DFT results

With r²SCAN+rVV10, we obtain for the V$_\text{Sn}^{×}$ defect (site 2 of 5) in Sn$_{5}$Ge$_{3}$Si$_{4}$ (space group No. 6) (relative to the pure elements, supercell of 24 atoms) an E$_{f}$ of 1.83 eV.
Calculations on the V$_\text{Sr}^{×}$ defect (8-fold site) in Sr$_{4}$Mg$_{3}$ (space group No. 191) (supercell of 42 atoms, under magnesium-rich conditions) with MACE-MPA-0 (machine-learned potential) yield an E$_{f}$ of 0.79 eV.
With rev-vdW-DF2, we obtain for the Ga$_\text{Pd}^{×}$ defect in MgPdGa (space group No. 187) (relative to the pure elements, supercell of 36 atoms) (remark: doubtful: it includes the strain energy of another functional's geometry) an E$_{f}$ of 1.35 eV.
With DFT (r2SCAN), we obtain for the C$_\text{i}^{×}$ defect in Ti$_{3}$IrCo$_{2}$ (space group No. 123) (relative to the pure elements, supercell of 24 atoms) (remark: doubtful: it includes the strain energy of another functional's geometry) an E$_{f}$ of 0.16 eV.
Calculations on the Ag$_\text{Hf}^{×}$ defect in HfAg$_{3}$S$_{4}$ (space group No. 215) (relative to the pure elements, supercell of 32 atoms) with DFT (PBEsol) yield an E$_{f}$ of 6.43 eV.
Calculations on the Cu$_\text{Ir}^{×}$ defect in Ba$_{2}$IrCu (space group No. 160) (relative to the pure elements, supercell of 28 atoms) with DFT (LDA) (remark: doubtful: it includes the strain energy of another functional's geometry) yield an E$_{f}$ of 0.33 eV.
With DFT (PBEsol), we obtain for the V$_\text{Ir}^{×}$ defect (site 1 of 3) in Ca$_{2}$Ir$_{4}$Ga$_{3}$Sn (space group No. 115) (relative to the pure elements, supercell of 30 atoms) an E$_{f}$ of 1.01 eV.
With rVV10, we obtain for the V$_\text{Te}^{×}$ defect in Nb$_{2}$Se$_{3}$Te (space group No. 187) (relative to the pure elements, supercell of 36 atoms) an E$_{f}$ of 0.78 eV.
With r²SCAN+D3(BJ), we obtain for a neutral Al-on-In antisite (site 2 of 2) in In3Ga3Al2P8 (space group Pmm2) (64-atom cell, from the pure elements) an E$_{f}$ of -0.85 eV.
Calculations on the Cd$_\text{Zn}^{×}$ defect in Cd$_{2}$Hg$_{3}$ZnS$_{6}$ (space group No. 156) (relative to the pure elements, supercell of 48 atoms) with hybrid DFT (HSE06) (remark: doubtful: it includes the strain energy of another functional's geometry) yield an E$_{f}$ of 0.12 eV.
With DFT (PBEsol), we obtain for the V$_\text{O}^{×}$ defect (next to 4 Ca and 2 Sr) in SrCaO$_{2}$ (space group No. 123) (relative to the pure elements, supercell of 32 atoms) an E$_{f}$ of 6.48 eV.
With hybrid DFT (HSE06), we obtain for the V$_\text{La}^{×}$ defect (next to 12 La) in MgLa$_{7}$ (space group No. 225) (supercell of 32 atoms, under magnesium-rich conditions) (remark: doubtful: it includes the strain energy of another functional's geometry) an E$_{f}$ of 1.61 eV.